First-principles data

1. monoclinic SiO2 [C2/m, monoclinic]: r2SCAN+rVV10 enthalpy of formation -3.01 eV atom⁻¹; vs expt.: SiO2 (α-quartz): formation enthalpy -910.7 kJ/mol (298 K, assessed for consistency with phase equilibria)
2. monoclinic TlIn5Se7 [P2_1/m, monoclinic]: DFT-HSE06 calculated E_g (direct) 0.77 eV, calculated band-gap energy (incl. SOC) 0.75 eV
3. tetragonal V5Sb4 [I4/m, tetragonal]: DFT-r2SCAN elongation of the equilibrium crystal shape 1.99, equilibrium morphology flatness 1, surface area fraction of the dominant form on the equilibrium crystal shape 71 %, surface energy weighted by Wulff facet area fractions 0.70 J/m², formation energy E_f of 5 nm NPs -0.081 eV atom⁻¹, equilibrium morphology sphericity 0.83
4. Bi4Si3O12 [I-43d]: DD-RSH-CAM with spin-orbit coupling calculated difference between the lowest direct and fundamental band gaps (E_dir − E_g) in DD-RSH-CAM 0.07 eV
5. cubic MgCd3Te4 [P-43m, cubic], B_i: r2SCAN+rVV10 volume change on inserting one B atom 20.3 Å³, ΔM_tot of the cell on adding one B atom 1 Bohr magnetons
6. orthorhombic Cs10AsPS8Cl4 [Imm2, orthorhombic]: HSEsol calculated band-gap energy (incl. SOC) 3.32 eV, ρ 3.31 g cm⁻³, energy above the lowest-energy combination of other phases 56 meV per atom
7. Ta3Al [Pm-3n]: r2SCAN+rVV10 shear modulus μ 41 GPa, Young modulus 114 GPa
8. cubic Rb3SbS3 [P2_13, cubic]: DFT-HSE06 calculated E_g (direct) 3.64 eV, calculated band-gap energy (incl. SOC) 3.52 eV
9. cubic Ba2LuNbO6 [Fm-3m, cubic]: DFT-HSE06 calculated band gap 4.59 eV
10. CdTa2O6 [Pbcn]: r2SCAN+rVV10 calculated band gap 4.57 eV
11. monoclinic Al2Te3 [Cc, monoclinic]: r2SCAN+rVV10 enthalpy of formation -0.52 eV atom⁻¹; vs expt.: Al2Te3 (phase not stated): formation enthalpy -78 kcal/mol (298 K, combustion microbomb calorimetry)
12. trigonal Co36O37 [P3m1, trigonal]: r2SCAN+U atomic volume 11.9 Å³/atom
13. monoclinic Zn2Sn2Sb3P [C2, monoclinic]: a search for surface states (r2SCAN) (remark: may differ on a face or cut of like energy; a learned potential puts a cut that couldn't be used 0.09 J/m² lower; a narrow gap among heavy atoms, without spin-orbit coupling) calculated extent of unoccupied surface states into the band gap 0.00 eV, calculated in-gap extent of occupied surface states above the bulk VBM 0.00 eV, calculated part of the energy gap E_g taken up by surface states 0.00 eV
14. (010) monoclinic HfVO4 surface [P2/c, monoclinic]: DFT-r2SCAN specific surface energy 0.99 J/m²
15. monoclinic TlAgHgSe3 [Cm, monoclinic]: RPBE (remark: relaxed again to a volume 8% larger than its try's) ΔE_H (RPBE) 0.09 eV
16. double perovskite Nd2CoMnO6: r2SCAN+U (remark: 4f levels left out) calculated band gap 1.70 eV
17. Zn7CoTa16N32 [P1]: DFT-r2SCAN max. atomic moment 2.39 Bohr magnetons, saturation magnetisation μ_0M_s 0.00 T, energy by which FM order is favored over the best competing order -2 meV per magnetic atom
18. (001) tetragonal Ag2HgSiTe4 surface [I-42m, tetragonal]: the study of adsorption in HSE06+D4 (starting from r2SCAN+rVV10's structures) ΔE_ads of O (HSE06-D4) 0.86 eV, ΔE_ads of S (HSE06-D4) 0.79 eV, ΔE_O* − ΔE_S* at the HSE06-D4 level 0.072 eV
19. CaIrGe2 [Immm], (100) surface: DFT-r2SCAN specific surface energy 1.12 J/m²
20. (110) orthorhombic U4Ni2C5 surface [Pmmm, orthorhombic]: DFT-r2SCAN specific surface energy 1.51 J/m²
21. (012) orthorhombic CuBSeS surface [I2_12_12_1, orthorhombic]: DFT-r2SCAN specific surface energy 0.40 J/m²
22. (001) orthorhombic La5N4F surface [Immm, orthorhombic]: DFT-r2SCAN work function φ 2.10 eV
23. (110) tetragonal Hg3CdS4 surface [I-42m, tetragonal]: r2SCAN+rVV10 specific surface energy 0.42 J/m²
24. tetragonal TmAgTe2: DFT-r2SCAN shear modulus μ 24 GPa, Young modulus 61 GPa